Simulation summary

| Formula | Space group | Case | Functional | Remark | Result |
|---|---|---|---|---|---|
| LiRbTeBr6 | P312, no. 149 | lattice parameters set to RbLiTeCl6 values | DFT-r2SCAN | - | theoretical band gap 2.7 eV |
| Lu2MgGeO6 | R3, no. 146 | lattice parameters set to MgIn2GeO6 values | r²SCAN+D3(BJ)-ATM | - | theoretical Eg^dir 5.073 eV |
| ordered Mg0.5Cd0.5O | R3m, no. 160 | pressurized to 8 GPa | SOGGA | doubtful | orientationally averaged electronic relative permittivity εr,∞ 4.947; directionally averaged long-wavelength refractive index 2.224 |
| Si2TiS3Se3 | P3m1, no. 156 | - | optPBE-vdW | - | volume 21 Å^3/atom |